an optimally tuned hybrid with spin-orbit coupling predicts that AgAuO2 [P21/c] has a calculated bandgap energy of 2.58 eV.
DFT-HSE06 predicts that ScAlO3 [R-3] has a calculated bandgap energy of 6.37 eV.